Calculated properties

1. cubic gallium(III) arsenide, Si substituting for Ga neighboring an As antisite on the Ga site, charge +1, Cs symmetry: RPBE at r²SCAN's lattice (remark: the cell may be too small) mean Si–As distance over 4 neighbors of the defect Si atom in a 64-site cell with one k-point 2.369 angstrom